DFT results

Task: estimate the GGA-PBE result for TiWO₅ [Pmn2₁] (-2% uniaxial strain parallel to [010]).
Answer: lattice parameter a 3.808 angstrom, lattice constant b 3.861 angstrom, cell parameter along the c axis 12.72 angstrom, mass density 5.535 g/cm^3, average distance from each atom to its closest neighbor 1.814 angstrom and min. O–1NN distance 1.699 angstrom

Task: estimate the GGA-PBEsol result for antifluorite lithium telluride.
Answer: lattice parameter a 6.447 angstrom, mass density 3.507 g/cm^3, average distance from each atom to its closest neighbor 2.792 angstrom, min. Li–1NN distance 2.792 angstrom and maximum distance from Li to its first-shell neighbors 2.792 angstrom
In experiments on it, a = 6.504 Å (antifluorite) and the density is 3.39 g/cm³ (fluorite, X-ray).